Calculated properties

According to r²SCAN on HSE06 geometries, Ag in an interstitial position (Ag_i) in corundum (Al2O3) (charge +2, spin 1/2, about Ci symmetry, nucleus: O with 4 Al at 1.85 to 1.98 Å, 4.63 Å from the atom with the most spin, mean of 2 alike) has a quadrupole coupling eQVzz/h of ¹⁷O of 2.27 MHz and a net spin on the atom (in its Voronoi cell) of 0.008 electrons.

According to r²SCAN, Al diffusion along the (11-21)[1-100] symmetric tilt grain boundary in hcp Ru (remark: this method missed its lab check) has an energy of the substitutional Al above the most stable state of Al there of 0.00 eV and an energy of the pair of substitutional Al and a vacancy on Ru sites above the most stable state of Al there of 1.77 eV.

At the level of a collision-limit estimate on CCSD(T)//PBE0-D3(BJ), the gas-phase reaction CuCp(PF3) → CuCp + PF3 (remark: not checked against measurements) shows a log10 of an upper bound on the high-pressure rate constant in s⁻¹ (200 °C) of -3.0, a log10 of an upper bound on the high-pressure rate constant in s⁻¹ (300 °C) of 0.8 and a log10 of an upper bound on the high-pressure rate constant in s⁻¹ (400 °C) of 3.4.

At the r²SCAN level, Sb in an interstitial position (Sb_i) in hexagonal Pd2Si in P-62m (remark: not checked against measurements; a lower, disordered structure isn't counted) shows a solution energy (against bulk Sb) of 1.18 eV.

According to HISS, an O vacancy with added 2 H near the interface of Al2SiO5 on GaN(0001) (0.8 Å into the amorphous Al2SiO5 from interface 1, the Ga face, (0001), of GaN against Al2SiO5) (remark: one site in one model; the passivant doesn't stay bonded at the defect; its depth differs with its charge; the same calculation in HSE06 missed its lab check) has a transition level above valence band of GaN (+4/+2) of 1.70 eV.

According to r²SCAN+rVV10 on r²SCAN geometries, the recoil ejection of ZrF from the surface of monoclinic-phase ZrO2 (-111), bare prior to replacing O with 2 F (6.8 per square nanometre) (ZrF with its bridging ligands kicked collectively along the outward normal, 4 Zr–O + 3 Zr–F + 1 F–Zr bonds to the surface, Zr depth 2.95 Å below the top atom, cell area 1.33 nm², 0 K) (remark: not checked against measurements) has a frozen-atom removal energy (to take neutral ZrF far away with every atom frozen) of 20.35 eV.

At the optB88-vdW//rev-vdW-DF2 level, the decomposition of chemisorbed or physisorbed SiI2 to surface-bound SiI and I on Si/Ti-terminated Ti5Si3(0001) (remark: not checked against measurements; the program warned about an electronic state) shows a reaction energy (each species adsorbed separately) of -0.91 eV.

According to harmonic transition-state theory on optB88-vdW//rev-vdW-DF2, the reaction Ir(MeCp)(chd)* → Ir(chd)* + (MeCp)* on Ir(111) precovered with 5.6 CO per nm² (1.61 nm² cell, chd: 1,3-cyclohexadiene) (remark: the same calculation in rev-vdW-DF2 missed its lab check on clean surfaces' barriers; DFT didn't follow the whole path) has a log10 of the backward rate constant in s⁻¹ (300 °C, per site at unit coverages) of -15.1.

At the r²SCAN level, N diffusing interstitially in hexagonal Re in P63/mmc (at the top of the highest barrier on the 3D diffusion pathway, 4 Re neighboring N) shows a Bader charge of N of -1.26 e and a Bader volume of N of 7.8 Å³.

According to r²SCAN, vanadium at the Si position in cubic Ni3Si in Pm-3m (chemical-potential range limited by precipitation of the pure elements or by vacancies forming spontaneously, without other compounds as competing phases) (remark: not checked against measurements) has a solution energy (Ni-rich, V from bulk V) of -0.77 eV and a solution energy (Si-rich, V from bulk V) of 0.97 eV.

According to HSE, a pair made of a substitutional Sn dopant and Cr in an interstitial position (Sn_Si–Cr_i) in c-Si (charge +1, spin 5/2, about C2v symmetry, nucleus: Si with 3 Si at 2.32 to 2.39 Å, 1 Cr at 2.51 Å and 1 Sn at 2.61 Å, 2.51 Å from the atom with the most spin, mean of 2 alike) has a net spin on the atom (in its Voronoi cell) of 0.091 electrons, a net s spin on the atom (in its PAW sphere) of -0.004 electrons, a net p spin on the atom (in its PAW sphere) of 0.017 electrons and a net d spin on the atom (in its PAW sphere) of 0.008 electrons.

According to r²SCAN, F on S's site next to O on S's site in 2H-MoS2 in P63/mmc (2H polytype, at the measured lattice, charge +1, C3v symmetry, atom: the defect's F, with 3 Mo and 1 O as neighbours) has a single-atom (Einstein) wavenumber (stiffest axis, with all other atoms held) of 428 cm-1, a single-atom (Einstein) wavenumber (middle axis, with all other atoms held) of 277 cm-1 and a single-atom (Einstein) wavenumber (softest axis, with all other atoms held) of 275 cm-1.

At the HSE level, Fe on In's site with added H near the interface of amorphous HfO2 on amorphous In2O3 (3.0 Å into the amorphous In2O3 from interface 1) (remark: one site in one model; shallow levels aren't counted; includes a wider rearrangement of the stack; a more oxidized form may be more stable) shows a stable charge with the Fermi level at the VBM of amorphous In2O3 of 4 e and a stable charge with the Fermi level at the CBM of amorphous In2O3 of 1 e.

At the r²SCAN level, an O atom (bonded to 1 Ga and 3 Zn; 2.65 Å from the defect) at an O vacancy holding one H (charge -1; as H on metal; the missing O was bonded to 1 Ga and 2 Zn; nearest metals Zn at 1.3 Å, Zn at 2.0 Å, Ga at 2.7 Å, Ga at 3.2 Å and Ga at 3.4 Å) in amorphous gallium zinc oxide with an atomic Ga:Zn ratio of 1:2 (remark: not checked against measurements; a learned potential made the glass; metals trap two of the electrons, and in HSE06 such forms are almost never as stable as charge +1; without the cell's charged background, about 0.2 eV higher per unit of positive charge; with the core hole its sign may differ) shows an initial-state O 1s binding-energy shift (relative to its element's mean in the defect-free film) of -0.63 eV and an initial-state O 1s binding-energy shift (relative to the same atom without the defect) of -0.31 eV.

According to RPBE, Co interface diffusion at the Ru(0001) ∥ TiN(111) CSL interface (N termination) (commensurate 16:13 interface supercell, rotated 13.9°, TiN strained 0.3%/0.3%) (remark: the same calculation in r2SCAN missed its lab check; an idealized interface) has a migration barrier of the pair of substitutional Co and a vacancy on Ru sites (along [2-1-10]) of 1.89 eV, a migration barrier of the pair of substitutional Co and a vacancy on Ru sites (along [01-10]) of 1.89 eV, a migration barrier of the Co interstitial or interstitialcy (along [2-1-10]) of 1.97 eV and a migration barrier of the Co interstitial or interstitialcy (along [01-10]) of 1.97 eV.

At the r²SCAN on HSE06 geometries level, Cd at the Al position (Cd_Al) in wurtzite AlN (charge +1, spin 1, about C1 symmetry, nucleus: Al with 4 N at 1.87 to 1.89 Å, 1.89 Å from the atom with the most spin, the lower in isotropic coupling's size of 2 such) (remark: the isotropic part lacks core polarization) shows an isotropic ²⁷Al hyperfine coupling a of -10.4 MHz and an axial ²⁷Al hyperfine coupling b (A∥ = a + 2b) of 0.23 MHz.

According to harmonic transition-state theory on r²SCAN+rVV10//rev-vdW-DF2, the reaction Mo((CH3)3CN)2Cl2* → Mo((CH3)3CN)Cl2* + (CH3)3CN* on Mo(110) precovered with 11.4 H per nm² (surface cell area 1.75 nm²) (remark: the same calculation in rev-vdW-DF2 missed its lab check on clean surfaces' barriers; may be too fast, as any rise to the separated fragments isn't counted) has a log10 of the forward rate constant in s⁻¹ (200 °C) of 4.9, a log10 of the forward rate constant in s⁻¹ (300 °C) of 6.1, a log10 of the forward rate constant in s⁻¹ (400 °C) of 6.9 and a log10 of the reaction probability per collision from the gas (300 °C, if the layer doesn't block it) of 0.0.

According to r²SCAN+rVV10, Ca/Sn co-doped rocksalt GaN with 16.7% Ca and 16.7% Sn on the cation sites (zero external stress, random alloy modelled by one Ga32Ca8Sn8N48 SQS) (remark: not checked against measurements) has a lattice constant a of 4.502 Å.

According to r²SCAN with HSE06 band edges, Fe in an interstitial position (Fe_i) in monoclinic Al7BN8 in Cm (ordered alloy, under the most favorable growth conditions for the defect, Δμ_Fe = 0 eV relative to the elemental phase) (remark: a lower state may be missing; not checked against measurements) has a formation energy with Fermi level at valence band top (charge +2) of -1.28 eV, a formation energy with Fermi level at valence band top (charge +1) of 0.57 eV, a formation energy with Fermi level at valence band top (charge 0) of 3.33 eV, a formation energy with Fermi level at valence band top (charge -1) of 7.56 eV, a formation energy with Fermi level at valence band top (charge -2) of 12.05 eV and a formation energy with Fermi level at valence band top (charge -3) of 17.40 eV.

At the ωB97M-V/C-PCM//B3LYP-D4 with no outer waters level, the aqueous equilibrium [Ba(H2O)9]²⁺ + C2H3O2⁻ ⇌ [Ba(C2H3O2)(H2O)8]⁺ + H2O (ligand, in any protonation state: acetate) (remark: the same calculation in ωB97M-V/SMD missed its lab check) shows a log10 of the binding constant at 25 °C of 5.8.

According to HSE06 ΔSCF on r²SCAN+rVV10 geometries, a surface Hf atom (bonded to 4 O and 2 F, and to C of the adsorbate; 1.1 Å below the adsorbate-free surface's top heavy atom) beside intact adsorbed CO on surface-fluorinated monoclinic HfO2(001) bearing 7.6 bridging fluorine atoms per square nanometer (surface concentration Γ = 0.95 nm⁻²) (remark: its lab check passed, but had no case like this; one of several forms of this termination; the surface is metastable, as it has a lower form; less sure for a transition metal in a compound) has a core-level Hf 4f7/2 binding-energy shift (relative to the substrate's own line) of 0.16 eV.

At the G0W0@ωB97X-D3(BJ)//ωB97X-D3(BJ) level, gaseous S(NEtMe)2 (name: bis(ethylmethylamido)sulfur) shows a binding energy of occupied level 1 (counted from the highest, with levels of like energy grouped) of 8.3 eV, a binding energy of occupied level 2 (counted from the highest, with levels of like energy grouped) of 8.6 eV, a binding energy of occupied level 3 (counted from the highest, with levels of like energy grouped) of 9.4 eV, a binding energy of occupied level 4 (counted from the highest, with levels of like energy grouped) of 11.7 eV, a binding energy of occupied level 5 (counted from the highest, with levels of like energy grouped) of 12.6 eV and a binding energy of occupied level 6 (counted from the highest, with levels of like energy grouped) of 12.9 eV.

According to RPBE//r²SCAN+rVV10, the reaction Mn* + en(g) → Mn(en)* (en = ethylenediamine) at a top Mn atom (originally bonded to 5 Cl) on MnCl2(10-14) surface (1.58 nm² surface cell) (remark: not checked against measurements) has a reaction energy of the ligand's uptake of -0.78 eV.

According to r²SCAN on HSE06 geometries, Rh at the Si position (Rh_Si) in 4H-SiC in P63mc (4H polytype, charge 0, spin 1/2, on the hexagonal site of Si, about Cs symmetry, nucleus: Rh with 4 C at 1.98 to 2.06 Å, part of the defect and with the most spin) (remark: transition-metal guests' couplings missed their lab check; the orbital term is left out, and may be large) has an isotropic ¹⁰³Rh hyperfine coupling a of 22.9 MHz and an axial ¹⁰³Rh hyperfine coupling b (A∥ = a + 2b) of -21.2 MHz.

According to PW6B95-D3(BJ)//ωB97X-D3(BJ), the vapor-phase conversion of TiF4 and TiCl4 into TiClF3 and TiCl3F by exchange of ligands (remark: not checked against measurements) has a reaction enthalpy at 298 K of 4.6 kJ/mol.

According to r²SCAN, Ni at the Si position (Ni_Si) in orthorhombic Si2CN4 in Aea2 (remark: this charge state isn't settled) has a Bader charge of the Ni atom (defect charge +2) of 1.32 e, a Bader charge of the Ni atom (defect charge +1) of 1.33 e and a Bader charge of the Ni atom (defect charge 0) of 1.34 e.

At the RPBE level, diffusion of the pair of substitutional Cu and a vacancy on Al sites along the Σ3 (111)[1-10] symmetric tilt grain boundary in CsCl-type RhAl (remark: not checked against measurements) shows a migration barrier (along [1-10]) of 1.98 eV, a migration barrier (along [11-2]) of 1.98 eV, a migration barrier in the easiest direction minus the bulk's of -0.26 eV and a migration barrier in the easiest direction minus the bulk's, plus the segregation energy of -0.90 eV.

At the GGA-PBEsol level, randomly placed Al vacancies in CoAl in Pm-3m (11.8 per 100 lattice sites, or 24% of the Al sites, begun with parallel moments) (remark: not fully relaxed) shows a density of states at the Fermi level of 0.74 states/(eV atom).

At the binary-encounter-Bethe (BEB) theory on G0W0 levels//ωB97X-D3(BJ) level, gaseous Sc(NH2)2 (name: diamidoscandium) (remark: not checked against measurements) shows a total electron-impact ionization cross section at 8 eV of 0.595 Å², a total electron-impact ionization cross section at 10 eV of 1.25 Å², a total electron-impact ionization cross section at 12 eV of 2.16 Å², a total electron-impact ionization cross section at 15 eV of 3.64 Å², a total electron-impact ionization cross section at 20 eV of 5.85 Å² and a total electron-impact ionization cross section at 30 eV of 8.52 Å².

According to r²SCAN+rVV10 on rev-vdW-DF2 geometries, an ordered monolayer of the thiol C11H25NS (R-SH → RS* + ½ H2, R = 11-aminoundecyl) on bare Ag(111) substrate (1-molecule cell, 4.63 molecules/nm²) (remark: not checked against measurements; without the metal adatoms that real thiolates bind) has a reaction energy per molecule (from the uncoated surface and the gas, negative if favourable) of -1.84 eV.

At the HISS level, a Si dangling bond (backed by three O) with P in place of the Si near the interface of SiO2 on Si0.5Ge0.5(001) strained to Si (a-SiO2 side of interface 2, d = 3.2 Å) (remark: one site in one model; shallow levels aren't counted) shows a stable charge across the gap of Si0.5Ge0.5 of 0.00 e.

At the GGA-PBEsol level, the band of the Si-O stretch of OH bonded to Si (mixed with the motion of the slab's own bonds; the higher in wavenumber of 2 such; one mode per cell) at the reacting site after the step Ge-O-H* + HfCl4 → Ge-O-HfCl3* + HCl (earlier: GeCl4 binds at O-H and loses Cl as HCl, then H2O replaces the grafted group's Cl with OH, releasing HCl (three times)) on α-cristobalite SiO2(101) with a single-silanol density of 4.9 nm⁻² (cell area 1.6 nm²) (remark: not checked against measurements; the product may have lower forms; rough, from few k-points) shows an infrared intensity (per cell, summed over both in-plane directions) of 160 km/mol.